Calculated properties

## LuMnO3 (Pnma)
LDA+U results
spin-spiral rotation angle per unit length (generalized Bloch theorem): 0 ° per nm